Within DD-RSH-CAM, boron substituting for magnesium ($\mathrm{B_{Mg}}$) in ordered Mg$_{0.5}$Zn$_{0.5}$Se (space group P$\bar{4}$m2, tetragonal) (alloy with ordered site occupancies) is found to have a nearest-neighbour B–Se distance, charge state +1 of 2.11 Å, an off-center distance of the B dopant, charge state +1 of 0.01 Å, a nearest-neighbour B–Se distance, charge state -1 of 2.15 Å and an off-center distance of the B dopant, charge state -1 of 1.47 Å.
Within DD-RSH-CAM, boron substituting for selenium ($\mathrm{B_{Se}}$) in ordered Mg$_{0.125}$Zn$_{0.875}$Se (space group F$\bar{4}$3m, cubic) (ordered alloy, 16e Wyckoff site, 4-fold Zn coordination, average bond length 2.47 Å) is found to have a nearest-neighbour B–Se distance, charge state +3 of 1.99 Å, an off-center distance of the B dopant, charge state +3 of 2.44 Å, a nearest-neighbour B–Zn distance, charge state 0 of 2.29 Å, an off-center distance of the B dopant, charge state 0 of 0.00 Å, a nearest-neighbour B–Zn distance, charge state -1 of 2.08 Å and an off-center distance of the B dopant, charge state -1 of 0.14 Å.
Within DD-RSH-CAM, B on Se's site in As2Se3 (space group C2/m) (on the 4i site with 3 As neighbours at a mean 2.64 Å) is found to have a nearest-neighbour B–Se distance, charge state +3 of 2.01 Å, an off-center distance of the B dopant, charge state +3 of 2.40 Å, a nearest-neighbour B–Se distance, charge state +1 of 2.04 Å, an off-center distance of the B dopant, charge state +1 of 2.07 Å, a nearest-neighbour B–As distance, charge state -3 of 2.10 Å and an off-center distance of the B dopant, charge state -3 of 0.35 Å.
Boron in an interstitial position ($\mathrm{B_{i}}$) in rhombohedral dibismuth triselenide (space group R$\bar{3}$m, rhombohedral) was studied in DD-RSH-CAM, where its nearest-neighbour B–Se distance, charge state +3 equals 2.07 Å and its nearest-neighbour B–Se distance, charge state +1 equals 2.08 Å.